Computed values

SevenNet-l3i5 (machine-learned potential) predicts that K₂RbBiF₆ (R3) has a bulk modulus K of 26 GPa.
r²SCAN gives BaPbCdO₂Cl₂ (Cm) a theoretical smallest direct gap of 3.231 eV.
r²SCAN predicts that BaSrNb₂O₆ (Fm3̄m) (under an applied pressure of 7.5 GPa) has a mean atomic volume of 13.0 Å^3/atom.
Stillinger-Weber (force field) predicts that Cd₃ZnSTe₃ (R3m) has a Hill shear modulus of 22.97 GPa, an E_VRH of 59.54 GPa, a C11 of 82.26 GPa, a C12 of 33.61 GPa, a C13 of 30.54 GPa and a C33 of 84.00 GPa.
PET-OMAD-S (machine-learned potential) gives SrCaNH (R3m) a Hill shear modulus of 55.43 GPa, an E_VRH of 119.7 GPa, a C11 of 114.3 GPa, a C12 of 26.14 GPa, a C13 of 2.80 GPa and a C33 of 135.4 GPa.
GGA-PBEsol gives InAlZn2 (P4/mmm) a Drude ħω_p (rms average over x, y and z) of 11.00 eV, an intraband plasma frequency ωp (E ∥ ab) of 11.49 eV, a c-axis Drude plasma frequency of 9.950 eV, a (ρλ)_avg over directions of 6.325 10⁻¹⁶ Ω m², a ρλ perpendicular to the c-axis of 5.780 10⁻¹⁶ Ω m² and a ρ0 × λ (∥ c) of 7.794 10⁻¹⁶ Ω m².
Stillinger-Weber (force field) gives Cd2HgS2Te (Imm2) (-1.5% biaxial strain in the (010) plane) an energy relative to the unstrained structure of 3.833 meV atom⁻¹ and an average in-plane stress (tensile positive) of -1.512 GPa.
DFT-LDA gives Hf₄RhIn (P4/mmm) (under biaxial strain of -2.4% in the (001) plane) a density of states within about 0.2 eV of the Fermi energy of 0.786 states/eV per atom.